First-principles data

NbTa<sub>2</sub>HfC<sub>4</sub>(010) (#12), 7.9 Å film
functional: PBEsol
average DOS within approximately ±0.2 eV of the Fermi level: 0.361 states/eV per atom

rock-salt YAs (Fm-3m)
functional: r2SCAN+rVV10
average DOS within approximately ±0.2 eV of the Fermi level: 0.079 states/eV per atom

TaGe2 (P6222), (0001) surface, 11.2 Å film
functional: PBE
average DOS within approximately ±0.2 eV of the Fermi level: 0.699 states/eV per atom

WNbO<sub>4</sub>(100) (#119), 8.0 Å film
functional: PBE
average DOS within approximately ±0.2 eV of the Fermi level: 0.255 states/eV per atom

PbTaS<sub>2</sub>(11-20) (#194), 6.8 Å film
functional: PBE
remark: doubtful
average DOS within approximately ±0.2 eV of the Fermi level: 0.318 states/eV per atom

RhRu(11-20) (#166), 4.0 Å film
functional: revPBE
average DOS within approximately ±0.2 eV of the Fermi level: 1.475 states/eV per atom

NbTaC<sub>2</sub>(11-20) (#187), 5.5 Å film
functional: LDA
average DOS within approximately ±0.2 eV of the Fermi level: 0.276 states/eV per atom

BiMg(11-20) (#187), 9.1 Å film
functional: PBE+D3(BJ)
average DOS within approximately ±0.2 eV of the Fermi level: 0.345 states/eV per atom

Ni<sub>2</sub>Mn(110) (#139), 5.6 Å film
functional: PBE
remark: doubtful
average DOS within approximately ±0.2 eV of the Fermi level: 1.041 states/eV per atom
spin polarization ratio near the Fermi energy: -30.94 %

1T-TiSe2 (P-3m1)
functional: r²SCAN
average DOS within approximately ±0.2 eV of the Fermi level: 0.241 states/eV per atom
avg. Fermi velocity v<sub>F</sub>: 3.946 10⁵ m/s

ZrLiSiP (#129)
functional: LDA
average DOS within approximately ±0.2 eV of the Fermi level: 0.180 states/eV per atom
isotropic shear modulus μ (Hill approximation): 91.26 GPa
E<sub>Hill</sub>: 215.8 GPa
elastic constant C<sub>11</sub>: 251.8 GPa
elastic constant C<sub>12</sub>: 73.21 GPa
elastic constant C<sub>13</sub>: 61.26 GPa

Ag, slab model of the (001) surface, about 8 Å thick
functional: LDA
average DOS within approximately ±0.2 eV of the Fermi level: 0.273 states/eV per atom